Computed values

Formula & System & Method & Remark & Core-level Si 2p binding-energy shift (relative to the mean line inside the Si without the defect) [eV] \\
\hline
model of the nitrided Si(001)–SiO₂ interface & Si atom (bonded to 1 O at 1.68 Å and 2 Si at 2.40 Å; 2.5 Å from the defect's centre; 1.3 Å into the Si from the interface) at a regular Si-Si bond with added H (charge -1; 1.2 Å into the Si from the interface) in a stack & r²SCAN ΔSCF on HSE06 geometries & atoms' shifts narrowly missed their lab check; one small model of the interface; atoms move off their sites; the frozen core made Si's shifts 12% too large in test molecules & 0.00 \\